r²SCAN predicts that NbRuSi (P-6m2) (+1% biaxial strain in the (10-10) plane) (remark: without LO-TO splitting) has an ω_max(Γ) of 368 cm^-1.
AM05 gives Ba2Au2Sn (Immm) a theoretical VBM–CBM gap of 0.0 eV.
PBEsol gives Na2TlPO4 (I-42m) (remark: doubtful; without LO-TO splitting) an ω_max(Γ) of 956 cm^-1.
PBEsol+D3 gives CuCNTe (P63mc) a bulk modulus of 46 GPa.
r²SCAN predicts that Ti2MoRuN2 (Imm2) has an a-axis lattice constant of 4.170 Å, a lattice parameter b of 4.208 Å, a lattice parameter c of 8.085 Å, a D_calc of 7.509 g/cm³, an average distance from each atom to its closest neighbor of 2.035 Å and a mean Ti–neighbor distance (3 nearest neighbors) of 2.071 Å.
HSEsol gives ordered Sr0.5Ca0.5Se2 (P2/c) a lowest optical phonon frequency at Γ (imaginary shown as negative) of 27.62 cm^-1.
r²SCAN gives SrNbF7 (P21/m) a mean atomic volume of 13 Å³ per atom.
r²SCAN gives Mg4Hg2Se2TeS3 (C2) an enthalpy of formation of -1.0 eV per atom.